formula	space group	system	method	remark	result
4H polytype of SiC containing 10^19.6 Al dopant atoms/cm³ after 1800 °C growth in a 10^−1 bar hydrogen ambient with anion share 1 followed by annealing at 1200 °C	-	-	HSE06 with charged-cell correction	hydrogen from H2 or its compound with the anion, whichever gives it the lower chemical potential	acceptor level 0.213 eV
ScMgAu2	Fm-3m	-	r2SCAN+rVV10	-	calculated band gap 0.00 eV
tetragonal GeAs (100) surface	-	-	r2SCAN+rVV10	-	surface energy 0.63 J/m²
GaAs incorporating 50% GaSb and 10^18.17 zinc atoms per cm³, grown at 430 °C with anion share 0.6 under a hydrogen pressure of 10^−1 bar and subsequently heat-treated at 400 °C	-	-	VASP (PBEsol with hybrid band edges)	in holes, at the solubility limit	log10 of the doping limit per cm³ 19.66
Pd2HfAl	P63/mmc	spin polarization neglected	r²SCAN	-	density 10.41 g/cm³; cohesive energy 5.36 eV/atom; states at Fermi level 0.664 per eV per atom
AsClF4	P1	-	r2SCAN+rVV10	-	holes' distance to the next band at their edge 0.69 eV; electrons' least distance to the next band, among the states near their edge 3.68 eV; holes' least distance to the next band, among the states near their edge 0.52 eV
Ba2Ir	P42/mnm	-	PBE	-	density 6.29 g/cm³; energy above competing phases -26 meV/atom; cohesive energy 3.79 eV/atom; states at Fermi level 0.68 per eV per atom
BaRh2B2	I4/mmm	-	PBEsol	-	net moment 0.00 μB per atom
WGe2	I4/mmm	-	r²SCAN	-	calculated band gap 0.00 eV
Ge2O3Cl2	P321	-	HSE06	-	calculated band gap 5.70 eV
Sb impurity in Cu at 400 °C	-	-	VASP (PBE)	-	solute-vacancy binding energy 0.511 eV; exchange barrier 0.443 eV; activation energy of the solute's diffusion 1.40 eV; log10 of the solute's D in cm²/s -12.51
ScNi2Al	Fm-3m	-	r²SCAN	-	density 5.80 g/cm³; energy above competing phases -12 meV/atom; cohesive energy 4.85 eV/atom; states at Fermi level 0.54 per eV per atom
HfN on 2.6 nm HfO2 and 0.5 nm SiO2, oxygen plane with 3 N, second plane with 3 C and 1 vacant	-	-	our DFT code (PBE)	-	threshold voltage -0.248 V; log10 of the gate leakage -3.67 A/cm²; effective work function 3.96 eV; work of separation 7.04 J/m²
YCBr	C2/m	-	r2SCAN+rVV10	-	energy of formation -1.31 eV per atom
CaUSi	P4/nmm	(001) surface	r²SCAN	-	work function 2.33 eV
GaSb, doped with 10^19.05 cm⁻³ Zn, grown at 700 °C with anion share 0.6	-	-	VASP (PBEsol)	-	log10 of the holes per cm³ 19.54; acceptor level 0.0105 eV; log10 of the compensating charge per cm³ 14.86; supersaturation -0.774 eV
Li3VS4	P-43m	-	DD-r2SCANH	-	calculated band gap 4.41 eV
CsCl-type LaTe (110) surface	-	-	PBE	-	surface energy 0.52 J/m²
BaAg (101) surface	Pnma	-	r²SCAN	-	work function 2.19 eV
RaSrSbH	P4/nmm	-	r2SCAN+rVV10	-	energy of formation -1.04 eV per atom
CsHf2P3	P-3m1	(0001) surface, another cut	r2SCAN+rVV10	-	surface energy 1.10 J/m²
Rb2TaSbO6	Fm-3m	-	HSE06	-	calculated least direct gap 3.98 eV
HfO2: monoclinic HfO2 with 2 Al added, and 2 Hf and 1 O removed, structure 2529c3	-	-	our DFT code (PBEsol)	-	energy from the start -0.68 eV
Li3MgAlTe2S2	Pnma	-	r²SCAN	-	density 3.17 g/cm³; energy above competing phases 79 meV/atom; cohesive energy 3.49 eV/atom
NaRa3SbO6	Cmcm	-	r²SCAN	-	density 7.49 g/cm³; energy above competing phases 85 meV/atom; cohesive energy 4.59 eV/atom
ThCuAs2	P4/nmm	-	r²SCAN	-	volume 20.2 Å³ per atom
Si: silicon with 4 O added and 1 Si removed, structure 87968f	-	-	r²SCAN	-	energy from the start -1.83 eV
Ti4W8B16H	Cm	spin polarization neglected	r²SCAN	-	calculated band gap 0.00 eV
Al2O3: α-Al2O3 with 1 O and 4 H added, in charge state +2, structure 56d181	-	-	our DFT code (PBEsol)	-	energy from the start 0.02 eV
NpNCl	P4/nmm	-	r²SCAN	-	energy of formation -2.02 eV per atom
CsRbH2	P4/mmm	-	HSE06	-	calculated least direct gap 3.86 eV
MgIn2O2Cl4	C2/m	-	vdW-DF-cx	-	volume 20.2 Å³ per atom